Calculated properties

crystal	system	method	remark	reaction energy of filling the O vacancy (negative if favourable) (from ½F2, charge 0 when empty and +1 when filled, Fermi level at the conduction band minimum) [eV]	reaction energy of filling the O vacancy (negative if favourable) (from ½F2, charge +2 when empty and +1 when filled, Fermi level at the conduction band minimum) [eV]
F_O defect in amorphous InGaZnO4 with a low mass density of 5.53 g cm⁻³	O site with Ga–O = 1.87 Å and In–O = 2.11, 2.24, 2.42 Å before defect formation	r²SCAN	a learned potential made the glass; not checked against measurements; one site in one model; includes a lasting rearrangement of the glass	-4.76	-4.36